ordered RhSi₀.₅Ge₀.₅ (0 1 0) [Pmc2₁], 12.9 Å film by PET-OMAD-S (machine-learned potential) → specific surface energy 2.4 J/m2
Bi1 Sb3 Se6 [Cm], two-dimensional crystal, 1 layer by LDA → E_vac − E_CBM 5.2 eV